When an In atom (bonded to 5 O; to 6 O without the defect; 2.52 Å from the defect) at interstitial H (charge -1; as a hydroxyl; nearest metals Zn at 2.4 Å, In at 2.5 Å, In at 2.5 Å, In at 2.6 Å and Ga at 2.9 Å) in InGaZnO4 in a low-density amorphous state at 5.53 g/cm³ is calculated with LAK on r2SCAN geometries (remark: such values missed their lab check, which had only other elements; a learned potential made the glass; it may ionize in a larger cell; metals trap two of the electrons, and in HSE06 such forms are almost never as stable as charge +1), the quadrupole coupling constant C_Q of ¹¹⁵In is 280 MHz.